Simulation summary

Calculations on Nb3Mo4 in No. 166 with DFT-r2SCAN yield a shear modulus of 93 GPa and a Young's modulus of 246 GPa.

Calculations on ScTiTaWC4 in No. 160 with DFT-PBEsol yield a volume of 10.7 Å³ per atom.

Calculations on the (100) facet of AgAuS2 in No. 12 with r2SCAN+rVV10 yield a surface energy of 0.34 J/m².

Calculations on Ca2TiNbO6 in No. 14 with r2SCAN+rVV10 yield an energy above competing phases of 11 meV/atom and a cohesive energy of 6.65 eV/atom.

With the Bethe-Salpeter equation (on r2SCAN's bands), we obtain for K11In(PO4)4 in No. 1 a binding energy of the lowest singlet exciton by the Bethe-Salpeter equation of 1.292 eV, a height of the lowest singlet exciton above the lowest triplet of 1627.1 meV, a best-polarised oscillator strength of the first bright exciton of 3.6 per nm³, a total oscillator strength of the first bright exciton of 1.20 per nm³, a separation of the lowest singlet from the first that isn't dark of 0.000 meV and a height of the first bright exciton above the lowest singlet of 0.000 meV.

Calculations on Ti2Ni2Sn in No. 127 with DFT-r2SCAN yield a density of 7.48 g/cm³, a cohesive energy of 4.85 eV/atom and a states at Fermi level of 0.539 per eV per atom.

Calculations on RbB4N4 in No. 164 with r2SCAN+rVV10, from the optical spectrum yield a plasma energy of the free electrons of 2.45 eV.

With DFT-r2SCAN, we obtain for cubic TiAl3 a phonon-limited resistivity at 300 K along the best direction in r2SCAN, with any correction for spin-orbit coupling of 10.83 μΩ cm.

With DFT-r2SCAN, we obtain for the (0001) facet of Hf3Ti2Si3B in No. 193 a surface energy of 2.23 J/m².

With r2SCAN+U, we obtain for NiRh2O4 in No. 74 a largest atomic moment of 1.63 μB, a magnetisation of 0.00 T and a lead of parallel spins over the best other order of -5 meV per magnetic atom.

With r2SCAN+rVV10, we obtain for CsPbCu4Br7 in F-43m a net magnetic moment of 0.00 μB per atom.

With r2SCAN+U, we obtain for NiTa2O6 in No. 150 a net magnetic moment of 0.00 μB per atom.

With DFT-r2SCAN, we obtain for the (171) facet of Mg5Hf9N14 in No. 12 a work function of 2.11 eV.

Calculations on ilmenite-type MgSnO3 in R-3 with DFT-r2SCAN yield a density of 5.62 g/cm³, an energy above competing phases of 9 meV/atom and a cohesive energy of 5.01 eV/atom.

With r2SCAN with the gap of HSE06, with independent particles, we obtain for BiCdO2Br in No. 62 a film's extinction coefficient k at 193 nm of 1.47 and a film's refractive index n at 193 nm of 2.47.

With DFT-r2SCAN, we obtain for the (10-10) facet of NiSn in No. 194 (non-spin-polarized) a work function of 4.37 eV.

With DFT-r2SCAN, we obtain for Cr2Rh4Ga2Al5 in No. 166 a density of 7.05 g/cm³, a cohesive energy of 4.76 eV/atom and a states at Fermi level of 0.279 per eV per atom.

Calculations on SrCN2 in No. 58 with r2SCAN, of the electrons alone, at long wavelengths yield a refractive index of 1.744 and a birefringence of 0.295.

With Boltzmann equation in r2SCAN+U, we obtain for Cu3TiTa3O11 in R-3c (temperature: 300) a mean lattice thermal conductivity in r2SCAN+U at 300 K of 1.58 W/(m K), a lattice thermal conductivity in its worst direction at 300 K by the Boltzmann equation in r2SCAN+U of 1.52 W/(m K), a ratio of the best direction's lattice thermal conductivity to the worst's at 300 K by the Boltzmann equation in r2SCAN+U of 1.11, a mean width of the phonons, as a share of their frequency, in r2SCAN+U at 300 K of 7.0 % and a share of the lattice thermal conductivity that is tunnelling between modes at 300 K by the Boltzmann equation in r2SCAN+U of 49.06 %.

Calculations on Gd2Ni2O7 in No. 227 with DFT-r2SCAN yield a bulk modulus of 201 GPa.

Calculations on TaVMn2 in Fm-3m with DFT-r2SCAN yield a volume of 12.9 Å³ per atom.

With TASK, we obtain for cubic BAs in F-43m a calculated excess of the least direct gap over the band gap in TASK of 1.89 eV.

With r2SCAN+rVV10, we obtain for C40 TaSi2 a calculated band gap of 0.00 eV. As measured, it has a band gap of 0 eV (a metal, no gap).

Calculations on calcite LuBO3 (temperature: 300) with DFT-HSE06 yield a lattice thermal conductivity in its best direction at 300 K by the Boltzmann equation in HSE06 of 10.06 W/(m K), a mean lattice thermal conductivity with one isotope of each element at 300 K by the Boltzmann equation in HSE06 of 9.70 W/(m K), a share of the heat-carrying phonons' scattering that is by four-phonon collisions at 300 K by the Boltzmann equation in HSE06 of 4.7 %, a free path beyond which half of the heat is carried at 300 K by the Boltzmann equation in HSE06 of 53.8 nm, a lattice thermal conductivity along a at 300 K by the Boltzmann equation in HSE06 of 9.29 W/(m K) and a lattice thermal conductivity along b at 300 K by the Boltzmann equation in HSE06 of 9.29 W/(m K).